We ran GGA-PBEsol on YZr$_{2}$N$_{3}$ (P-3m1) and found that its c$_{33}$ is 422.8 GPa, its c$_{44}$ is 176.9 GPa, its orientationally averaged unscreened plasma frequency is 6.316 eV, its ab-plane unscreened plasma frequency is 6.593 eV, its unscreened plasma frequency along c is 5.723 eV and its mean ρ$_{0}$ × λ over crystal directions is 10.62 10⁻¹⁶ Ω m².